[scalar-relativistic MP2] two-atom system of uncharged V and Tc in free space, lowest electronic state found, relative to the separate atoms (remark: not checked against measurements): interaction energy at a separation of 0.3 Å = 6741.2 eV, interaction energy at a separation of 0.35 Å = 4497.2 eV, interaction energy at a separation of 0.4 Å = 3129.3 eV, interaction energy at a separation of 0.45 Å = 2247.8 eV, interaction energy at a separation of 0.5 Å = 1649.7 eV, interaction energy at a separation of 0.6 Å = 935.3 eV
[scalar-relativistic MP2] two-atom system of uncharged Mg and Rb in free space, lowest electronic state found, relative to the separate atoms (remark: not checked against measurements): interaction energy at a separation of 3.5 Å = 0.117 eV
[scalar-relativistic MP2] an isolated pair of neutral Ca and Co atoms, lowest electronic state found, relative to the separate atoms (remark: not checked against measurements): interaction energy at a separation of 0.2 Å = 10133.4 eV, interaction energy at a separation of 0.25 Å = 6271.0 eV, interaction energy at a separation of 0.3 Å = 4025.0 eV, interaction energy at a separation of 0.35 Å = 2696.2 eV, interaction energy at a separation of 0.4 Å = 1887.3 eV, interaction energy at a separation of 0.45 Å = 1374.6 eV
[scalar-relativistic LDA] two-atom system of uncharged Li and Cu in free space, lowest electronic state found, relative to the separate atoms (remark: not checked against measurements): interaction energy at a separation of 0.07 Å = 10675.1 eV, interaction energy at a separation of 0.1 Å = 6257.2 eV, interaction energy at a separation of 0.125 Å = 4372.9 eV, interaction energy at a separation of 0.15 Å = 3196.9 eV, interaction energy at a separation of 0.2 Å = 1839.6 eV, interaction energy at a separation of 0.25 Å = 1127.4 eV
[scalar-relativistic r²SCAN] an isolated pair of neutral Mn and Y atoms, lowest electronic state found, relative to the separate atoms (remark: not checked against measurements): interaction energy at a separation of 1.2 Å = 37.09 eV, interaction energy at a separation of 1.3 Å = 22.00 eV, interaction energy at a separation of 1.4 Å = 12.79 eV, interaction energy at a separation of 1.5 Å = 7.025 eV, interaction energy at a separation of 1.6 Å = 3.594 eV, interaction energy at a separation of 1.8 Å = 0.744 eV
[scalar-relativistic CCSD(T)] two-atom system of uncharged Mg and Ca in free space, lowest electronic state found, relative to the separate atoms (remark: not checked against measurements): interaction energy at a separation of 0.9 Å = 104.8 eV, interaction energy at a separation of 1 Å = 75.06 eV, interaction energy at a separation of 1.1 Å = 53.08 eV, interaction energy at a separation of 1.2 Å = 37.17 eV, interaction energy at a separation of 1.3 Å = 26.20 eV, interaction energy at a separation of 2 Å = 4.934 eV
[scalar-relativistic CCSD(T)] an isolated pair of neutral Mo and Ir atoms, lowest electronic state found, relative to the separate atoms (remark: not checked against measurements; lacks spin-orbit coupling, which matters here): interaction energy at a separation of 1.1 Å = 141.0 eV, interaction energy at a separation of 1.2 Å = 84.34 eV, interaction energy at a separation of 1.3 Å = 49.12 eV, interaction energy at a separation of 1.4 Å = 27.36 eV, interaction energy at a separation of 1.5 Å = 14.00 eV, interaction energy at a separation of 1.6 Å = 5.901 eV
[scalar-relativistic CCSD(T)] two-atom system of uncharged H and Mg in free space, lowest electronic state found, relative to the separate atoms (remark: not checked against measurements): interaction energy at a separation of 0.6 Å = 29.18 eV, interaction energy at a separation of 0.7 Å = 19.76 eV, interaction energy at a separation of 0.8 Å = 13.10 eV, interaction energy at a separation of 0.9 Å = 8.325 eV, interaction energy at a separation of 1 Å = 4.957 eV, interaction energy at a separation of 1.1 Å = 2.624 eV
[scalar-relativistic ωB97M-V] two-atom system of uncharged Ag and Sn in free space, lowest electronic state found, relative to the separate atoms (remark: not checked against measurements): interaction energy at a separation of 0.35 Å = 8936.8 eV, interaction energy at a separation of 0.4 Å = 6175.3 eV, interaction energy at a separation of 0.45 Å = 4469.9 eV, interaction energy at a separation of 0.5 Å = 3332.2 eV, interaction energy at a separation of 0.6 Å = 1899.0 eV, interaction energy at a separation of 0.7 Å = 1091.4 eV
[scalar-relativistic LDA] two-atom system of uncharged Sr and W in free space, lowest electronic state found, relative to the separate atoms (remark: not checked against measurements; lacks spin-orbit coupling, which matters here): interaction energy at a separation of 1.8 Å = 4.556 eV, interaction energy at a separation of 2 Å = 1.172 eV, interaction energy at a separation of 2.2 Å = -0.239 eV, interaction energy at a separation of 2.4 Å = -0.861 eV, interaction energy at a separation of 2.6 Å = -1.275 eV, interaction energy at a separation of 2.8 Å = -1.610 eV
[scalar-relativistic ωB97M-V] an isolated pair of neutral Si and V atoms, lowest electronic state found, relative to the separate atoms (remark: not checked against measurements): interaction energy at a separation of 0.45 Å = 939.1 eV, interaction energy at a separation of 0.5 Å = 697.7 eV, interaction energy at a separation of 0.6 Å = 415.3 eV, interaction energy at a separation of 0.7 Å = 266.5 eV, interaction energy at a separation of 0.8 Å = 173.3 eV, interaction energy at a separation of 0.9 Å = 107.9 eV
[scalar-relativistic MP2] Mn–Mn pair (neutral atoms, isolated), lowest electronic state found, relative to the separate atoms (remark: not checked against measurements): interaction energy at a separation of 0.6 Å = 536.3 eV, interaction energy at a separation of 0.7 Å = 283.8 eV, interaction energy at a separation of 0.8 Å = 157.8 eV, interaction energy at a separation of 0.9 Å = 88.57 eV, interaction energy at a separation of 2.2 Å = 1.659 eV
[scalar-relativistic LDA] two-atom system of uncharged N and Nb in free space, lowest electronic state found, relative to the separate atoms (remark: not checked against measurements): interaction energy at a separation of 1 Å = 30.30 eV, interaction energy at a separation of 1.1 Å = 13.59 eV, interaction energy at a separation of 1.2 Å = 3.676 eV, interaction energy at a separation of 1.3 Å = -2.166 eV, interaction energy at a separation of 1.4 Å = -5.499 eV, interaction energy at a separation of 1.5 Å = -7.218 eV
[scalar-relativistic ωB97M-V] two-atom system of uncharged Mn and Zn in free space, lowest electronic state found, relative to the separate atoms (remark: not checked against measurements): interaction energy at a separation of 0.6 Å = 636.0 eV, interaction energy at a separation of 0.7 Å = 366.7 eV, interaction energy at a separation of 0.8 Å = 224.6 eV, interaction energy at a separation of 0.9 Å = 141.5 eV, interaction energy at a separation of 1 Å = 90.08 eV, interaction energy at a separation of 1.1 Å = 58.45 eV
[scalar-relativistic ωB97M-V] an isolated pair of neutral Y and In atoms, lowest electronic state found, relative to the separate atoms (remark: not checked against measurements): interaction energy at a separation of 0.3 Å = 11224.1 eV, interaction energy at a separation of 0.35 Å = 7704.5 eV, interaction energy at a separation of 0.4 Å = 5353.2 eV, interaction energy at a separation of 0.45 Å = 3789.9 eV, interaction energy at a separation of 0.5 Å = 2776.1 eV, interaction energy at a separation of 0.6 Å = 1599.9 eV
[scalar-relativistic r²SCAN] two-atom system of uncharged Te and Bi in free space, lowest electronic state found, relative to the separate atoms (remark: not checked against measurements; lacks spin-orbit coupling, which matters here): interaction energy at a separation of 2 Å = 4.067 eV, interaction energy at a separation of 2.2 Å = -0.261 eV, interaction energy at a separation of 2.4 Å = -2.036 eV
[scalar-relativistic ωB97M-V] two-atom system of uncharged Br and Ba in free space, lowest electronic state found, relative to the separate atoms (remark: not checked against measurements): interaction energy at a separation of 0.7 Å = 955.5 eV, interaction energy at a separation of 0.8 Å = 580.5 eV, interaction energy at a separation of 0.9 Å = 369.4 eV, interaction energy at a separation of 1 Å = 246.4 eV, interaction energy at a separation of 1.1 Å = 169.2 eV, interaction energy at a separation of 1.2 Å = 117.7 eV
[scalar-relativistic LDA] two-atom system of uncharged Si and Ga in free space, lowest electronic state found, relative to the separate atoms (remark: not checked against measurements): interaction energy at a separation of 0.2 Å = 8261.2 eV, interaction energy at a separation of 0.25 Å = 5174.0 eV, interaction energy at a separation of 0.3 Å = 3378.4 eV, interaction energy at a separation of 0.35 Å = 2275.5 eV, interaction energy at a separation of 0.4 Å = 1583.3 eV, interaction energy at a separation of 0.45 Å = 1140.1 eV
[scalar-relativistic CCSD(T)] two-atom system of uncharged Si and Se in free space, lowest electronic state found, relative to the separate atoms (remark: not checked against measurements): interaction energy at a separation of 0.2 Å = 9028.3 eV, interaction energy at a separation of 0.25 Å = 5638.9 eV, interaction energy at a separation of 0.3 Å = 3663.0 eV, interaction energy at a separation of 0.35 Å = 2480.6 eV, interaction energy at a separation of 0.4 Å = 1752.6 eV, interaction energy at a separation of 0.45 Å = 1286.3 eV
[scalar-relativistic LDA] two-atom system of uncharged O and Pt in free space, lowest electronic state found, relative to the separate atoms (remark: not checked against measurements): interaction energy at a separation of 0.2 Å = 9721.9 eV, interaction energy at a separation of 0.25 Å = 5995.8 eV, interaction energy at a separation of 0.3 Å = 3880.4 eV, interaction energy at a separation of 0.35 Å = 2590.9 eV, interaction energy at a separation of 0.4 Å = 1794.0 eV, interaction energy at a separation of 0.45 Å = 1280.9 eV
[scalar-relativistic Hartree-Fock] an isolated pair of neutral Si and Te atoms, lowest electronic state found, relative to the separate atoms (remark: not checked against measurements): interaction energy at a separation of 0.25 Å = 7776.5 eV, interaction energy at a separation of 0.3 Å = 5193.8 eV, interaction energy at a separation of 0.35 Å = 3601.0 eV, interaction energy at a separation of 0.4 Å = 2538.5 eV, interaction energy at a separation of 0.45 Å = 1838.7 eV, interaction energy at a separation of 0.5 Å = 1369.3 eV
[scalar-relativistic CCSD(T)] two-atom system of uncharged V and Co in free space, lowest electronic state found, relative to the separate atoms (remark: not checked against measurements; less sure, as one determinant describes the pair poorly): interaction energy at a separation of 0.35 Å = 2993.0 eV, interaction energy at a separation of 1.3 Å = 7.742 eV, interaction energy at a separation of 1.4 Å = 3.382 eV, interaction energy at a separation of 1.6 Å = -0.275 eV
[scalar-relativistic PBE0] two-atom system of uncharged He and Bi in free space, lowest electronic state found, relative to the separate atoms (remark: not checked against measurements; lacks spin-orbit coupling, which matters here): interaction energy at a separation of 0.6 Å = 176.2 eV, interaction energy at a separation of 0.7 Å = 109.5 eV, interaction energy at a separation of 0.8 Å = 69.93 eV, interaction energy at a separation of 0.9 Å = 45.18 eV, interaction energy at a separation of 1 Å = 29.46 eV, interaction energy at a separation of 1.1 Å = 19.44 eV
[scalar-relativistic LDA] two-atom system of uncharged S and Cl in free space, lowest electronic state found, relative to the separate atoms (remark: not checked against measurements): interaction energy at a separation of 1 Å = 72.20 eV, interaction energy at a separation of 1.1 Å = 43.54 eV, interaction energy at a separation of 1.2 Å = 24.94 eV, interaction energy at a separation of 1.3 Å = 13.16 eV, interaction energy at a separation of 1.4 Å = 5.809 eV, interaction energy at a separation of 1.5 Å = 1.305 eV